Simulation summary

We ran LDA on the (110) TlBeCl3 surface (#12) (film thickness 13.5 Å) and found that its E_vac − E_CBM is 2.80 eV.
When the (001) surface of MgLa3Al (Cmcm) (5.4 Å film) is calculated with BLYP (remark: doubtful: it includes the strain energy of another functional's geometry), the surface energy is 0.66 J m⁻².
When V_Te× (site 3 of 3) in W3NbS5Te3 (#156) (calculated in a cell of 36 atoms) is calculated with LDA, the D(E) averaged from about 0.4 eV below to about 0.4 eV above EF is 0.196 states/eV per atom.
We ran r2SCAN+rVV10 on the (110) surface of Nb5WMn4 (P4/mmm) (6.5 Å film) and found that its electron work function is 4.56 eV.
We ran MS-B86bl on the (010) Cu3O2F2 surface (#14) (film thickness 12.0 Å) (remark: doubtful: it includes the strain energy of another functional's geometry) and found that its surface energy is 0.55 J m⁻².
When the (11-20) ordered Rb2S0.5Se0.5 surface (#166) (film thickness 11.0 Å) is calculated with PBEsol, the surface energy is 0.23 J m⁻².
We ran r2SCAN on the (11-20) ordered ScTe0.5Se0.5 surface (#166) (film thickness 13.8 Å) and found that its avg. NN distance rNN is 2.716 Å, its film thickness t from the outermost nuclear positions is 12.44 Å and its shortest interatomic distance d_min is 2.556 Å.
When calcite-type titanium borate is calculated with HSE06, the largest local spin magnetic moment μ_spin is 0.911 μB.
We ran r2SCAN on the (11-20) surface of YNi4Ga2Al (R-3m) (8.0 Å film) and found that its D(E) averaged from about 0.2 eV below to about 0.2 eV above EF is 0.587 states/eV per atom.
We ran HSE06 on the (110) RhRuCa2O6 surface (#12) (film thickness 11.9 Å) (remark: doubtful) and found that its electron work function is 4.95 eV.
When the (010) Al5NiRh6 surface (#65) (film thickness 18.8 Å) is calculated with N12, the electron work function is 4.60 eV.
When Sn5CdTe2S4 (#12) is calculated with SevenNet-l3i5 (machine-learned potential), the formation energy from the elements is -0.36 eV per atom.
When a two-dimensional (2D) nanosheet of NiNbTe5 (#63) (1L) is calculated with rev-vdW-DF2, the D(E) averaged from about 0.2 eV below to about 0.2 eV above EF is 0.325 states/eV per atom.
When Mn substituting for V (site 1 of 3) in Ti5V3Al2N6 (P3m1) (11.1% Mn) is calculated with r2SCAN (remark: doubtful), the degree of spin polarisation around EF is 6.60 %, the net spin magnetization integrated over the cell is 5.312 μB and the largest local spin magnetic moment μ_spin is 3.728 μB.
When Cl_Te in tetradymite-type Sb2SeTe2 (1-in-14 replacement) is calculated with r2SCAN+D3(BJ), the cell length a is 4.233 Å, the lattice constant c is 30.04 Å, the avg. dopant–NN distance (3 neighbors) is 2.993 Å and the change in average atomic volume is -0.077 %.
When a neutral Ga-on-Al antisite (site 1 of 2) in In3GaAl2P6 (Pm) (24-atom cell) is calculated with DD-r2SCANH, the calculated largest gap near EF is 2.289 eV and the calculated HOMO-LUMO energy gap ΔEHL is 2.289 eV.
When Se substituting for I (site 1 of 2) in CuFeBr2I2 (P1) (1 in 8) is calculated with HSE06, the calculated largest gap near EF is 1.392 eV, the calculated HOMO-LUMO energy gap ΔEHL is 1.392 eV, the net spin magnetization integrated over the cell is 1 μB and the largest local spin magnetic moment μ_spin is 3.930 μB.
We ran HSE06 on Hf6N2O (#162) and found that its D(E) averaged from about 0.4 eV below to about 0.4 eV above EF is 0.474 states/eV per atom.
We ran HSE06 on a film, in (11-20) orientation, of Ga4BP4Sb (thickness t ≈ 8 Å (ordered-cell indices)) and found that its calculated bandgap energy is 0.94 eV.
When the (11-20) Al6NiCo surface (#160) (film thickness 5.5 Å) is calculated with r2SCAN+rVV10, the net magnetization is 0.27 μ_B/atom.
When the (100) In4CuPd surface (#97) (film thickness 6.6 Å) is calculated with PBEsol, the electron work function is 4.19 eV.
When MnFe5CoGe (Pm) is calculated with PBEsol, the V/N is 11.1 Å³/atom.
When V_Co× (6-fold site) in NiCo5S8 (#119) (calculated in a cell of 28 atoms) is calculated with r2SCAN, the mean outward NN displacement Δr around the defect is 0.071 Å and the largest displacement of a host atom is 0.128 Å.
We ran HSE06 on Al_B (site 3 of 4) in NiCo2FeB4 (#6) (1-in-16 replacement) and found that its D(E) averaged from about 0.4 eV below to about 0.4 eV above EF is 0.089 states/eV per atom.